Simulation summary

LAK on r2SCAN geometries run on amorphous InGaZnO4 (cooled at 3 K/ps), In atom (bonded to 5 O; to 6 O without the defect; 2.27 Å from the defect) at an O vacancy (charge +2; the missing O was bonded to 3 In; nearest metals In at 2.3 Å, In at 2.6 Å, In at 2.7 Å, Ga at 2.8 Å and Ga at 3.1 Å) (remark: such values missed their lab check, which had only other elements; a learned potential made the glass; the sign means little, as η is near 1) finished: ¹¹⁵In quadrupole coupling C_Q (eQV_zz/h) = -226 MHz